Simulation summary

Mo$_{4}$Ta$_{2}$C$_{3}$N$_{3}$ in No. 156 was studied in DFT (LDA), where its density of states within about 0.4 eV of the Fermi level equals 0.387 states/eV per atom.
Within DFT (r2SCAN), Cu$_{2}$IrCo$_{3}$Ba$_{2}$ in No. 6 is found to have a density of states within about 0.4 eV of the Fermi level of 0.599 states/eV per atom, a spin polarisation near the Fermi level of -28.75 %, a highest zone-centre vibration of the computed cell of 274.0 cm⁻¹, a largest spin moment on one atom of 1.802 μB and an energy of mixing from BaIr2Cu and BaCo2Cu in the R3m structure of -40.86 meV/atom.